1. TiSnSb [#70]: r2SCAN net magnetization 0.00 Bohr magnetons per atom
2. Ba2Mg3F10 [#12]: r2SCAN+rVV10 net magnetization 0.00 Bohr magnetons per atom
3. Heusler ScCo2Ga: r2SCAN net magnetization 0.00 Bohr magnetons per atom [experiment: saturation moment per atom = 0.125 μB (at 4.2 or 5 K)]
4. MgTlAs [R-3m]: optB86b-vdW net magnetization 0.00 Bohr magnetons per atom
5. Ta3NbSe2 [P4mm]: r2SCAN+rVV10 net magnetization 0.00 Bohr magnetons per atom
6. Mg7BeAl16Ge8N32 [#121]: r2SCANh net magnetization 0.00 Bohr magnetons per atom
7. CaPd6Bi [#123]: revTPSS net magnetization 0.00 Bohr magnetons per atom
8. Ba2NdTaO6 [Fm-3m]: r2SCAN (remark: 4f moments left out) net magnetization 0.00 Bohr magnetons per atom